Calculated properties

## 2H-silicon carbide, N_C
DD-RSH-CAM results
remark: further charges may be stable
transition level ε(+/0) measured from the VBM: 3.39 eV
transition level ε(+/0) measured down from the CBM: 0.05 eV
expt.: SiC (4H, P63mc): defect level below the conduction band = 0.066 eV (for N, donor, C site, one of two inequivalent sites); SiC (6H, P63mc): defect level below the conduction band = 85 meV (for N, donor, approximate)